As measured, Co (Fm-3m) has a mean surface energy of 2.282 J/m² (high temperature, near melting point).
Q: What does MEAM (force field) give for the cobalt metal (110) surface in Fm-3m (film 7.5 angstroms in thickness)?
A: The E_surf is 2.08 J m⁻².

Q: What does PET-OMat-S (machine-learned potential) give for the Co2CaP2 (100) surface in I4/mmm (film 7.7 angstroms in thickness)?
A: The E_surf is 1.13 J m⁻².

Task: estimate the r2SCAN+rVV10 result for the (0001) surface of trigonal Te in P3121 (6.0 Å film) (remark: doubtful: it includes the strain energy of another functional's geometry).
Answer: E_surf 0.35 J m⁻²

Experimentally, bulk NaF (NaCl structure, Fm-3m) has a band gap of 11.6 eV.
Q: What does HSE06@PBE give for the (001) surface of rock-salt NaF in Fm-3m (9.4 Å film)?
A: The calculated lowest direct band-gap energy E_dir is 7.657 eV.

Q: What does DFT-PBEsol give for a neutral O interstitial in PdAu in R-3m (under +1% of biaxial strain in the (0001) plane ({111} on the underlying cubic axes), 32-atom cell, Au-rich) (remark: doubtful)?
A: The formation energy is 1.00 eV.

Task: estimate the DFT-PBE result for a (111)-oriented film of Bi2Au (around 8 angstroms thick, outermost bismuth swapped out for antimony).
Answer: E_vac − E_F 4.46 eV

Task: estimate the DFT-PBE result for Ge substituting for Ga in In3GaSe2S2 in Pm (1 in 4).
Answer: net spin magnetisation per cell 1 μ_B and maximum spin magnetic moment on a single atom 0.122 μ_B

Task: estimate the DFT-r2SCAN result for the Rh2YGe2 (100) surface in I4/mmm (film 6.1 angstroms in thickness).
Answer: E_vac − E_F 4.20 eV

Q: What does MACE-MPA-0 (machine-learned potential) give for the hafnium monosilicide (10-10) surface in P63/mmc (film 12.8 angstroms in thickness)?
A: The E_surf is 1.38 J m⁻².

Q: What does DFT-PBEsol give for the ordered NbAs0.5P0.5 (010) surface in Imm2 (film 3.4 angstroms in thickness)?
A: The valence band maximum below the vacuum level is 4.92 eV.

Task: estimate the PBE+D3(BJ) result for a nanosheet of rhombohedral molybdenum(IV) sulfide (2-layer-thick film).
Answer: cleaving energy 0.55 J m⁻²

Q: What does r2SCAN+rVV10 give for a (111)-oriented surface of vacancy-ordered double perovskite cesium hexachlorostannate(IV) in Fm-3m (film 17.9 angstroms in thickness)?
A: The valence band maximum below the vacuum level is 7.12 eV.

Task: estimate the RPBE result for BiMg3Li4 in Im-3m.
Answer: ΔH_f -0.18 eV atom⁻¹

Q: What does LDA+U give for a nanosheet of MnCdCl4 in C2/m (number of layers: 1)?
A: The maximum spin magnetic moment on a single atom is 4.573 μ_B.

Q: What does DFT (LDA) give for FeTi in Pm-3m?
A: The electronic DOS in a window of about ±0.4 eV centered on the Fermi energy is 0.427 states/eV per atom.

Task: estimate the DFT-PBEsol result for the NiPtSi2 (010) surface in Pmc21 (film 5.8 angstroms in thickness).
Answer: E_vac − E_F 4.81 eV

Task: estimate the DFT-r2SCAN result for Ti3SrBa2O9 in P-3m1.
Answer: atomic volume 12.5 A^3/atom

Task: estimate the r2SCAN+rVV10 result for substitutional La on the Ti site in half-Heusler SnPtTi (substitution level 1/8) (remark: doubtful: the moment doesn't fit the electron count, so bands are partly filled on this k-mesh).
Answer: net spin magnetisation per cell 0.789 μ_B and maximum spin magnetic moment on a single atom 0.099 μ_B

Q: What does DFT-r2SCAN give for Sc4AlInN6 in C2/m?
A: The transverse elastic wave velocity in the polycrystal is 5.383 km/s and the Debye temperature (elastic) is 795.0 K.

Q: What does DFT-PBE give for Cd substituting for Fe in KFeTe2 in C2/c (under +3% of biaxial strain in the (010) plane, 1 in 8)?
A: The substitutional energy is -0.15 eV.

Task: estimate the DFT-r2SCAN result for ordered Mg0.5Hg0.5Te in R3m.
Answer: unit-cell parameter a 4.624 Å, cell length c 22.43 Å, D_calc 5.758 g/cc, average distance from each atom to its closest neighbor 2.812 Å and smallest interatomic separation 2.799 Å

Q: What does SCAN give for substitutional Zn on the Pt site in L12 Au3Pt in Pm-3m (substitution level 1/8) (remark: doubtful: it includes the strain energy of another functional's geometry)?
A: The substitutional energy is -1.13 eV.

Q: What does DFT-PBEsol give for HgLiTe in Pnma?
A: The atomic volume is 23.4 A^3/atom.

Q: What does DFT-HSE06 give for a nanosheet of BiSbSe3?
A: The calculated bandgap energy is 1.10 eV.